With r2SCAN, we obtain for the B1 Fe1 Tb1 (103) surface [No. 62] a work function of 3.65 eV.
With r2SCAN, we obtain for the Ni1 Zn4 (100) surface [No. 198] (NSP calculation) a work function of 4.37 eV.